DFT results

Ti₃HfCN₃ in R3m, no. 160 by DFT-r2SCAN -> shear modulus 191 GPa, Young's modulus 464 GPa
Y4C7 in P21/c by DFT-r2SCAN -> shear modulus 66 GPa, Young's modulus 167 GPa